| Compound | System | Method | Remark | Electron affinity (EA) [eV] |
|---|---|---|---|---|
| Hf4PtS8TeSe | 2D sheet, +0.75% in-plane biaxial strain | DFT-PBE | doubtful: the k-points may have missed a band edge, or a crossing of bands | 4.97 |
| Bi5SbSeTe8 | sheet, -1% biaxial strain in its plane | HSE06@PBE | - | 4.21 |
| Pt3SeS5 | sheet, +2.25% biaxial strain in its plane | DFT-PBEsol | doubtful | 4.78 |
| ordered GeTe0.5Se0.5 | 2D sheet | HSE06@PBE | doubtful | 3.34 |
| YOBr | 2D sheet, keeping the SbOBr lattice | rev-vdW-DF2 | - | 2.75 |
| WSSe | 2D sheet | DFT-PBE | doubtful | 3.79 |
| PbSnS2 | 2D sheet, +0.75% in-plane biaxial strain | RPBE | doubtful | 3.31 |
| BiSbSe2Te | 2D sheet | DFT-PBE | - | 4.84 |
| CdI2 | 2D sheet, +2% in-plane biaxial strain | DFT-PBEsol | - | 3.92 |
| Ga2Ge2S5 | sheet, on the lattice of Sc2Ge2S5 | DFT-PBE | - | 5.43 |
| In4TeSeS2 | 2D sheet | HSE06@PBE | doubtful | 4.22 |
| InScSTe2 | 2D sheet, -2% in-plane biaxial strain | DFT (LDA) | doubtful | 4.73 |